HSE predicts that a platinum-on-cobalt substitution (Pt_Co) in trigonal Zr6CoSi2 (P31m) (site fraction 1/6) has a density of states N(E) averaged over approximately EF ± 0.4 eV of 0.768 states/eV per atom.
HSE gives the (11-20) surface of InScO3 (R3m) (3.4 Å film) a CBM depth below vacuum of 3.10 eV.
GGA-PBEsol gives tetragonal La4Bi3Te (I4/mmm) a density of states N(E) averaged over approximately EF ± 0.4 eV of 0.355 states/eV per atom, a Hill shear modulus of 29.43 GPa, a VRH Young's modulus of 75.05 GPa, an elastic stiffness constant C11 of 142.5 GPa, an elastic stiffness constant C12 of 12.32 GPa and an elastic stiffness constant C13 of 12.32 GPa.
r²SCAN+SOC predicts that the (010) surface of TaNb5Ru6 (Immm) (10.3 Å film) (remark: doubtful: it includes the strain energy of another functional's geometry) has a surface energy per unit area of 2.78 J/m2.
HSEsol gives a (100) surface slab of Au2Ag3 (ca. 10 Å thick, outermost silver exchanged for cadmium) (remark: doubtful) a density of states N(E) averaged over approximately EF ± 0.2 eV of 0.276 states/eV per atom.
GGA-PBEsol predicts that neutral antisite gold on the tin sublattice (Au_Sn) in rhombohedral AuSn2Sb (R-3m) (28-atom simulation cell) has a density of states N(E) averaged over approximately EF ± 0.4 eV of 0.478 states/eV per atom.
HSE12s predicts that the (001) surface plane of tetragonal Pt8Sn (I4/mmm) (film 5.9 angstroms in thickness) (remark: doubtful: it includes the strain energy of another functional's geometry) has a surface energy per unit area of 1.85 J/m2.
GGA-PBEsol predicts that the (110) surface of Sc8C2N3 (C2/m) (5.5 Å film) has an electron work function of 3.11 eV.
GGA-PBEsol predicts that trigonal CsAgSnCl6 (P312) has an electron band mass of 1.09 m_0.
r²SCAN gives Cd2Zn3Te5 (R3m) a cell length a of 4.439 Å and a lattice constant c of 54.78 Å.
PET-OMat-S (machine-learned potential) predicts that the (101) surface of FeIr3Ga2 (P4/mmm) (11.4 Å film) has a surface energy per unit area of 2.09 J/m2.
r²SCAN predicts that the (101) surface plane of tetragonal ScHf4Rh5 (P4/mmm) (film 6.3 angstroms in thickness) has a density of states N(E) averaged over approximately EF ± 0.2 eV of 0.740 states/eV per atom.